- tetragonal Ba2Pt2InSnGe4 (space group P4mm): DFT-PBEsol cell volume per atom 22.9 Å^3/atom
- 2H-InAs, point defect Ag(In), sublattice concentration 1/18: r²SCAN+D3(BJ)-ATM theoretical E_LUMO − E_HOMO 0.000 eV
- monoclinic Y2Se3 (space group C2/m): DFT-r2SCAN a 7.103 Å, length of lattice vector b 12.29 Å, unit-cell parameter c 7.036 Å
- Fe2Ni7 (space group P-62m), neutral Fe vacancy, 27-atom cell, Ni-rich: DFT-r2SCAN formation enthalpy 1.17 eV